Simulation summary

V_O + N near the interface of a-Al$_2$O$_3$ on bixbyite In$_2$O$_3$(001), 1.9 Å into the amorphous Al2O3 from interface 1
functional: HSE
remark: one site in one model; this method missed its lab check
ε(+3/+2) − E$_{VBM}$ of bixbyite In$_2$O$_3$: 1.04 eV